DFT results

| Formula | Case | Functional | Remark | Thermodynamic charge-state transition energy (+4/+2) measured from the valence band top of amorphous In2O3 [eV] |
|---|---|---|---|---|
| an O vacancy with 2 N in place of 2 O beside it near the interface of amorphous HfO2 on amorphous In2O3 | 1.3 Å into the amorphous In2O3 from interface 1 | TASK | one site in one model; the glass itself may hold the carrier; a nearby site is lower; a lower state of another sort isn't counted; the same calculation in HSE06 missed its lab check | 0.15 |